First-principles data

Q: What does PBEsol ΔSCF on r2SCAN+rVV10 geometries give for a Cl atom (in Cl2OW; bonded to W) of reacted WOCl4 (split into Cl2OW (on Rh) and 2 × Cl (on Rh)) on clean Rh(111) (coverage 1.01 per nm²) (remark: not checked against measurements; other products may be lower)?
A: The BE(Cl 2p3/2) + Φ(adsorbate-free surface) − BE(Cl 2p3/2, Cl bonded to W in WOCl4 gas) is -2.03 eV.

Task: estimate the r2SCAN ΔSCF on r2SCAN+rVV10 geometries result for a Cl atom (in BCl2; bonded to B, and to W of the surface) of the adsorbed product of the step BCl3 → BCl2* + Cl* on bare W(110) (coverage 0.88 per nm²) (remark: not checked against measurements; the product may have lower forms).
Answer: BE(Cl 2p3/2) + Φ(adsorbate-free surface) − BE(Cl 2p3/2, Cl bonded to B in BCl3 gas) -2.76 eV, Cl 2p3/2 BE shift, initial-state part (adsorbate-free surface WF added, reference: Cl bonded to B in gas-phase BCl3) 0.35 eV and electronic relaxation part of the work-function-corrected chlorine 2p3/2 XPS shift vs. Cl attached to B in BCl3 vapour (Φ of the adsorbate-free surface added) -3.11 eV

Task: estimate the PBEsol ΔSCF on r2SCAN+rVV10 geometries result for a Cl atom (in CH3AlCl; bonded to Al, and to Zr of the surface; accepting an H bond from O) of the adsorbed product of the step O-H* + AlMe2Cl → O-AlMeCl* + CH4 on hydroxylated monoclinic ZrO2 (001) facet with 7.5 μ-OH groups per nm² (coverage 0.93 per nm²) (remark: not checked against measurements; the product may have lower forms).
Answer: core-level Cl 2p3/2 binding-energy shift relative to Cl bonded to Al in gaseous AlMe2Cl -1.93 eV

Task: estimate the r2SCAN ΔSCF on r2SCAN+rVV10 geometries result for a Cl atom (bonded to Al, and to Hf of the surface; one of 2 alike) of intact adsorbed AlCl3 on amorphous HfO2 with 6.7 F per nm² (coverage 0.84 per nm²) (remark: not checked against measurements; one small patch, and a learned potential made the glass; the surface is metastable, as it has a lower form).
Answer: E_B(Cl 2p3/2) − E_B(Cl 2p3/2, Cl bonded to Al in AlCl3 gas) -0.52 eV, Cl 2p3/2 BE shift, initial-state part (reference: Cl bonded to Al in gas-phase AlCl3) 0.69 eV and electronic relaxation part of the chlorine 2p3/2 XPS shift, referenced to Cl attached to Al in AlCl3 vapour -1.21 eV